With HSE06 on r2SCAN geometries, we obtain for an O atom (bonded to 1 In, 1 Ga and 1 Zn; 3.29 Å from the defect) at interstitial H (charge -1; as a hydroxyl; nearest metals Zn at 2.4 Å, Zn at 2.5 Å, Zn at 2.6 Å, In at 2.8 Å and Zn at 3.1 Å) in amorphous oxide with a metal composition of In:Ga:Zn = 1:1:2 (remark: such values missed their lab check; a learned potential made the glass; it may ionize in a larger cell; metals trap two of the electrons, and in HSE06 such forms are almost never as stable as charge +1) a quadrupole coupling C_Q of ¹⁷O of 5.20 MHz.
With HSE06 on r2SCAN geometries, we obtain for an O atom (bonded to 2 In and 1 Ga; 2.71 Å from the defect) at an O vacancy holding two H (charge +2; as one H on metal and a hydroxyl; the missing O was bonded to 2 In and 1 Ga; nearest metals Ga at 1.7 Å, In at 2.0 Å, In at 2.4 Å, Ga at 3.3 Å and Zn at 3.8 Å) in amorphous InGaZnO4 of low density (4.75 g/cm³) (remark: such values missed their lab check; a learned potential made the glass) a quadrupole coupling C_Q of ¹⁷O of 5.55 MHz.
With HSE06 on r2SCAN geometries, we obtain for an O atom (bonded to 3 Ga at 1.83 to 1.91 Å) (the higher in coupling of 2 such) in Ga2O3 in the amorphous state (melt-quench model no. 2, without defects) (remark: such values missed their lab check; a learned potential made the glass) a quadrupole coupling C_Q of ¹⁷O of 6.37 MHz.
Calculations on an O atom (bonded to 3 In; to 4 In without the defect; 2.72 Å from the defect) at an O vacancy (charge +2; the missing O was bonded to 3 In and 1 Zn; nearest metals In at 2.3 Å, In at 2.7 Å, Zn at 2.7 Å, In at 2.8 Å and In at 3.4 Å) in amorphous oxide with a metal composition of In:Ga:Zn = 5:1:3 with r2SCAN meta-GGA (remark: such values missed their lab check; a learned potential made the glass; includes a lasting rearrangement of the glass) yield a quadrupole coupling C_Q of ¹⁷O of 4.14 MHz and a field-gradient asymmetry η of 0.65.
With HSE06 on r2SCAN geometries, we obtain for an O atom (bonded to 3 In; 3.15 Å from the defect) at an O vacancy (charge 0; the missing O was bonded to 2 In and 1 Ga; nearest metals In at 1.7 Å, In at 1.7 Å, Ga at 2.6 Å, Ga at 3.1 Å and Ga at 3.3 Å) in non-crystalline In-Ga oxide of metal composition In:Ga = 2:1 (remark: such values missed their lab check; a learned potential made the glass; it may ionize in a larger cell) a quadrupole coupling C_Q of ¹⁷O of 3.94 MHz.
With r2SCAN meta-GGA, we obtain for an O atom (bonded to 2 In and 2 Zn; 3.07 Å from the defect) at an O vacancy holding one H (charge +1; as H on metal; the missing O was bonded to 2 Ga and 1 Zn; nearest metals Ga at 1.8 Å, Zn at 2.1 Å, Ga at 2.3 Å, Zn at 2.9 Å and In at 3.2 Å) in amorphous oxide with a metal composition of In:Ga:Zn = 2:1:2 (remark: such values missed their lab check; a learned potential made the glass) a quadrupole coupling C_Q of ¹⁷O of -3.11 MHz and a field-gradient asymmetry η of 0.45.
With r2SCAN meta-GGA, we obtain for an O atom (neighbours Ga at 1.90 Å (which has 5 O), Ga at 1.94 Å (4 O), Zn at 2.18 Å (4 O), In at 2.25 Å (5 O); 1.91 Å from the defect) at an O vacancy (charge +2; the missing O was bonded to 3 Ga; nearest metals Ga at 1.9 Å, Ga at 1.9 Å, Ga at 2.4 Å, Zn at 2.7 Å and Zn at 3.1 Å) in amorphous oxide with a metal composition of In:Ga:Zn = 1:3:2 (remark: such values missed their lab check; a learned potential made the glass) a quadrupole coupling C_Q of ¹⁷O of 2.60 MHz and a field-gradient asymmetry η of 0.54.
Calculations on an O atom (bonded to 3 Ga at 1.88 to 1.92 Å) in non-crystalline Ga-Zn oxide of metal composition Ga:Zn = 5:1 (melt-quench model no. 2, without defects) with HSE06 on r2SCAN geometries (remark: such values missed their lab check; a learned potential made the glass) yield a quadrupole coupling C_Q of ¹⁷O of 5.29 MHz.